Calculated properties

formula  space group  case  theory  remark  result
zinc thioindate  -  Pb_In (4-fold site) in a sheet, 1/8 substitution  PBEsol  doubtful  vacuum work function 5.7 eV
Ir4Mo11Cd  I41/amd  far configuration  PBEsol  doubtful  defect–defect interaction energy (negative if attractive) 0.651 eV
TiLiSi2O6  C2/c  (001)-oriented surface, 9.9 Å slab  r²SCAN+D3(BJ)  -  highest spin moment of any atom 0.000 μ_B
Pt2HfScSr  -  slab model of the (100) surface, approximately 9 Å thick, with Au on the outermost Pt sites  BEEF-vdW  -  theoretical bandgap 0.0 eV
Ti6CN2O3  P-1  neutral C_N, 36 atoms per supercell, pure elements as reference  r²SCAN  -  formation energy 1.4 eV
Pd4Te  P-421c  -  HISS  -  near-Fermi-level density of states (DOS, window half-width ≈ 0.2 eV) 0.281 states/eV per atom
Sn3Y4La2O2  I4/mmm  neutral V_O, 33 atoms per supercell, pure elements as reference  PBEsol  -  formation energy 6.6 eV
Pd7Ti3  C2/m  (100)-oriented surface, 20.6 Å slab  r²SCAN+SOC  doubtful: the average over energy may be far from the value at the Fermi level itself, and can even change the other way  near-Fermi-level density of states (DOS, window half-width ≈ 0.2 eV) 0.691 states/eV per atom